Calculated properties

| formula | symmetry | case | functional | remark | calculated band gap [eV] |
|---|---|---|---|---|---|
| Cs2InCrI6 | Fm-3m | (110) surface, 12.5 Å film | r2SCAN | not the ground state | 0.3 |
| MgHf2O5 (magnesium hafnium oxide) | #63 | (001) surface, 5.2 Å thin film | r2SCAN | - | 3.8 |
| MnK2I3Cl3 | #42 | - | N12 | - | 0.0 |
| GdAu2Si2 (gadolinium gold silicide) | #139 | (100) surface, 8.5 Å thin film | HSE06 | - | 0.0 |